crystal	space group	theory	result
trigonal CdHg5Se3Te3	P3m1	DFT (PBEsol)	volumetric mass density 7.598 g/cm3; mean nearest-neighbour distance 2.706 angstrom; length of lattice vector a 4.465 angstrom; unit-cell edge length c 21.96 angstrom; average of the 4 shortest interatomic distances from the Hg site 2.731 angstrom
Ta2Re2S7Se	P3m1	r2SCAN+D3(BJ)	volumetric mass density 7.561 g/cm3; mean nearest-neighbour distance 2.435 angstrom; length of lattice vector a 3.297 angstrom; unit-cell edge length c 24.21 angstrom; average of the 6 shortest interatomic distances from the Re site 2.422 angstrom